Computed values

lithium niobate-type ZnGeO3 ((10-10) plane strained biaxially by -1%) was studied in PET-OMat-S+D3(BJ) (machine-learned potential), where its elastic strain energy equals 2.153 meV per atom and its avg. in-plane stress (+ = tension) equals -3.619 GPa.

Within PBE, CsSn2Cl5 (I4/mcm, No. 140) ((001) plane strained biaxially by +2%) is found to have an elastic strain energy of 1.511 meV per atom and an avg. in-plane stress (+ = tension) of 0.437 GPa.

Within SevenNet-l3i5 (machine-learned potential), ZnBi (Pbca, No. 61) ((001) plane strained biaxially by +1.6%) is found to have an elastic strain energy of 1.695 meV per atom and an avg. in-plane stress (+ = tension) of 0.587 GPa.

V6GaGe (Pm-3, No. 200) ((001) plane strained biaxially by -1%) was studied in MACE-MPA-0 (machine-learned potential), where its elastic strain energy equals 1.821 meV per atom and its avg. in-plane stress (+ = tension) equals -2.428 GPa.

Within PET-MAD-S 1.6 (machine-learned potential), InGaAl2N4 (Pm, No. 6) ((010) plane strained biaxially by +1.2%) is found to have an elastic strain energy of 4.069 meV per atom and an avg. in-plane stress (+ = tension) of 4.521 GPa.

Ti3PtSi4 (P2_1/m, No. 11) (ε = +2.4% along [100], all other strain components zero) was studied in PET-MAD-S 1.6 (machine-learned potential), where its elastic strain energy equals 5.006 meV per atom and its uniaxial normal stress (compression negative) equals 4.430 GPa.

Within PET-OMat-S (machine-learned potential), ZrTi7N8 (C2/m, No. 12) ((001) plane strained biaxially by -0.5%) is found to have an elastic strain energy of 0.740 meV per atom and an avg. in-plane stress (+ = tension) of -2.364 GPa.

La2Ti2O7 (Cmc21) (+2.4% shear strain between [010] and [100]) was studied in MACE-MPA-0 (machine-learned potential), where its elastic strain energy equals 1.486 meV per atom and its shear stress component equals 1.531 GPa.

Within PET-MAD-S 1.6 (machine-learned potential), CsLaS2 (R-3m, No. 166) ([0001]–[1-100] shear strain: +3%) is found to have an elastic strain energy of 2.151 meV per atom and a shear stress component of 0.717 GPa.

Within EAM (force field), Co3Ag2Cu (P3m1) (-1.6% biaxial strain in the (0001) plane) is found to have an elastic strain energy of 5.549 meV per atom and an avg. in-plane stress (+ = tension) of -4.251 GPa.

Within SevenNet-l3i5+D3(BJ) (machine-learned potential), Sr2HfTiO6 (Pmm2) (-1% uniaxial strain along [010]) is found to have an elastic strain energy of 1.064 meV per atom and a uniaxial normal stress (compression negative) of -2.576 GPa.

CaF2-type CoSi2 ((001) plane strained biaxially by -1%) was studied in GFN1-xTB (tight binding), where its elastic strain energy equals 1.390 meV per atom and its avg. in-plane stress (+ = tension) equals -1.597 GPa.